- SiHF-Si bond along an edge of a ten-atom silicon cage with H caps, as on Si(100), under aqueous H2O2/NH3 oxidation, microsolvated by 3 additional waters, 1 M etchant with its components preassociated, oxidation via a stepwise route: PBE0-D3(BJ)/SMD//B3LYP-D4 (remark: this method missed its lab check) Gibbs free energy barrier at 25 °C (largest rise from the reactants or any preceding minimum) 31.2 kJ/mol, decadic logarithm of the Eyring–Polanyi rate per bond in s⁻¹ at 25 °C with the pre-formed etchant complex at 1 mol dm⁻³ 7.3
- cleavage of the Si–O bond in SiH(CH3)2-OSiH3 (a model cluster for a silylated oxide or low-k dielectric) by aqueous HF2⁻, microsolvated by 3 extra waters, 1 mol/L etchant, associative route: ωB97M-V/C-PCM//B3LYP-D4 (remark: this method missed its lab check) Gibbs free energy barrier at 25 °C (largest rise from the reactants or any preceding minimum) 84.9 kJ/mol, log10(k_Eyring/s⁻¹) per bond at 25 °C with 1 mol/L etchant -2.1
- Si-Cl bond cleavage in Si(SiH3)3-Cl (cluster model of halogen-etched Si) by aqueous OH⁻, microsolvated by 4 extra waters, 1 mol/L etchant, associative route: ωB97M-V/C-PCM//B3LYP-D4 (remark: this method missed its lab check; rough, as its top isn't a saddle) Gibbs free energy barrier at 25 °C (largest rise from the reactants or any preceding minimum) 31.4 kJ/mol, log10(k_Eyring/s⁻¹) per bond at 25 °C with 1 mol/L etchant 7.3
- the aqueous cleavage of the In-P bond of In(OH)2(H2O)-PH2 (a cluster model of InP) by OH⁻, no further explicit waters, etchant at 1 mol/L, hydrolysis: ωB97M-V/SMD//B3LYP-D4 (remark: this method missed its lab check; the metal has fewer neighbors than in many solids, so may react far more easily than its film; the metal may hold too few waters; with so few waters the barrier may be far off; ωB97M-V's barriers on metals are below measured ones) Gibbs free energy barrier at 25 °C (largest rise from the reactants or any preceding minimum) 104.9 kJ/mol, log10(k_Eyring/s⁻¹) per bond at 25 °C with 1 mol/L etchant -5.6
- the aqueous cleavage of the Si-C bond of SiF3-CH2F (a cluster model of a low-k film, as made or after a plasma) by F⁻, 3 further explicit waters, etchant at 1 mol/L, an alternative to the lowest path found, associative path: ωB97M-V/SMD//B3LYP-D4 (remark: this method missed its lab check; rough, as a constrained structure stands in for a saddle) Gibbs free energy barrier at 25 °C (largest rise from the reactants or any preceding minimum) 125.7 kJ/mol
- Si-Si oxidation in the SiH(SiH3)2-SiH3 silicon cluster model by H2O2(aq), stepwise oxidation mechanism, 2 additional explicit waters, etchant concentration 1 mol/L: LC-ωPBE-D3(BJ)/SMD//B3LYP-D4 (remark: this method missed its lab check) Gibbs free energy barrier at 25 °C (largest rise from the reactants or any preceding minimum) 147.9 kJ/mol, log10(k_Eyring/s⁻¹) per bond at 25 °C with 1 mol/L etchant -13.1
- Si-Si bond oxidation of SiH3-SiH3 (silicon cluster model) by HO2⁻ in aqueous solution, stepwise oxidation mechanism, 4 additional explicit waters, etchant concentration 1 mol/L: ωB97M-V/C-PCM//B3LYP-D4 (remark: this method missed its lab check) Gibbs free energy barrier at 25 °C (largest rise from the reactants or any preceding minimum) 50.8 kJ/mol, log10(k_Eyring/s⁻¹) per bond at 25 °C with 1 mol/L etchant 3.9
- the aqueous cleavage of the Ti-N bond of TiF3-NHTi(OH)3 (a cluster model of the oxidised surface of a nitride of Ti) by HF with H3O⁺, 3 further explicit waters, etchant at 1 mol/L, its parts already together, an alternative to the lowest path found, a path on which the metal first binds the new group: r²SCAN-D4/SMD//B3LYP-D4 (remark: this method missed its lab check; the metal has fewer neighbors than in many solids, so may react far more easily than its film; the metal may hold too few waters; ωB97M-V's barriers on metals are below measured ones; forms with a further bridge, which can be much lower, were left out) Gibbs free energy barrier at 25 °C (largest rise from the reactants or any preceding minimum) 32.5 kJ/mol
- GeH2(GeH3)-GeH3 + HO2⁻ reaction (aqueous Ge-Ge oxidation, cluster model of Ge), one-step oxidation pathway at c_etchant = 1 M, model with 4 additional explicit H₂O: r²SCAN-D4/SMD//B3LYP-D4 (remark: this method missed its lab check; ωB97M-V's barriers for Ge and SiGe are far above those from measured etch rates) Gibbs free energy barrier at 25 °C (largest rise from the reactants or any preceding minimum) 82.9 kJ/mol, log10(k_Eyring/s⁻¹) per bond at 25 °C with 1 mol/L etchant -1.7
- aqueous Si-O scission with H3PO4 as the etching species (Si(OH)2F-OSiH3 cluster for SiO2), microsolvated by 2 extra waters, 1 mol/L etchant, associative route: LC-ωPBE-D3(BJ)/SMD//B3LYP-D4 (remark: this method missed its lab check) Gibbs free energy barrier at 25 °C (largest rise from the reactants or any preceding minimum) 50.8 kJ/mol, log10(k_Eyring/s⁻¹) per bond at 25 °C with 1 mol/L etchant 3.9
- aqueous Ge–Ge bond scission in the Ge model cluster Ge(OH)F2–GeH3 by HF, microsolvated by 3 extra waters, 1 mol/L etchant, associative route: ωB97M-V/C-PCM//B3LYP-D4 (remark: this method missed its lab check; ωB97M-V's barriers for Ge and SiGe are far above those from measured etch rates) Gibbs free energy barrier at 25 °C (largest rise from the reactants or any preceding minimum) 201.5 kJ/mol, log10(k_Eyring/s⁻¹) per bond at 25 °C with 1 mol/L etchant -22.5
- F⁻-induced Si–O bond scission in the SiO2 model cluster Si(OH)2F-OSiH3 in water, microsolvated by 4 extra waters, 1 mol/L etchant, associative route: DLPNO-CCSD(T)/CBS//B3LYP-D4 plus ωB97M-V/SMD solvation (remark: this method missed its lab check) Gibbs free energy barrier at 25 °C (largest rise from the reactants or any preceding minimum) 61.9 kJ/mol, log10(k_Eyring/s⁻¹) per bond at 25 °C with 1 mol/L etchant 1.9